hydroxylated anatase TiO$_2$(001) at a terminal OH coverage of 4.7 nm⁻², surface O atom (bonded to Ti, and to Ti of the adsorbate; 0.3 Å below the adsorbate-free surface's top heavy atom) beside the adsorbed product of the step O-Ti(OiPr)3* + O3 → O-Ti(OiPr)2(OCMe2-OOOH)* (earlier: Ti(OiPr)4 binds at O-H and loses OiPr as iPrOH), coverage 0.78 per nm² / r2SCAN+rVV10 (remark: the real surface's full reconstruction is left out; the product may have lower forms) / d_O-Ti: 1.74 Å / O–Ti bond length to the adsorbate: 1.87 Å